DFT results

compound & space group & functional & zz component of the Ca electric-field-gradient tensor in its principal axis system [×10²¹ V/m²] & η$_{Q}$(Ca) & Ca quadrupolar coupling magnitude [MHz] & highest Ca NQR frequency [MHz] & zz component of the Y electric-field-gradient tensor in its principal axis system [×10²¹ V/m²] & η$_{Q}$(Y) \\
\hline
CaY2Al6 & P6/mmm & DFT-r2SCAN & -0.83 & 0.00 & 0.817 & 0.175 & -4.06 & 0.00 \\